DFT results

When Ba2FeTaO6 in P4/mmm is calculated with DFT-LDA, the formation energy per atom is -2.97 eV/atom.
When ordered RuGe0.5Si0.5 in P2_1 is calculated with DFT (PBEsol) (remark: without LO-TO splitting), the maximum zone-center phonon frequency (no LO-TO splitting) is 429 cm-1.
When TiO2 in P63/mmc is calculated with SCAN (remark: doubtful: it includes the strain energy of another functional's geometry), the formation energy per atom is -3.24 eV/atom. As measured, TiO2 (phase not stated) has a formation enthalpy of -944.7 kJ/mol (298 K).
We ran PET-MAD-S 1.6 (machine-learned potential) on Ge7Si5 in Cm and found that its K0 is 76 GPa.
When ordered CdSe0.5Te0.5(11-20) in P3m1 (4.5 Å thin film) is calculated with DFT-LDA, the ionization energy is 5.83 eV.
We ran DFT (PBE) on a sheet of WMoO4 in Cm (3 layers) and found that its ionization energy is 6.39 eV.
We ran DFT (PBE) on the neutral Va_N defect (site 1 of 8) in ordered Ge2.5Si0.5N4 in Pm (supercell of 28 atoms) (remark: doubtful) and found that its total magnetic moment per cell is 0.255 μ_B and its max. atomic spin moment ms is 0.021 μ_B.
We ran DFT (PBEsol) on the Sb_C defect in C in R-3m ((111)-oriented, in-plane biaxial strain of +0.5%, 1 of 32 sites doped) and found that its a-axis lattice constant is 2.528 angstrom, its lattice parameter c is 6.434 angstrom, its average of the 4 shortest interatomic distances from the doping site is 1.911 angstrom and its per-atom volume change ΔV/V0 is 4.597 %.